According to r2SCAN meta-GGA, Ba₂IrPdB₂N₂ in No. 115 has a heat of formation of -0.83 eV/atom.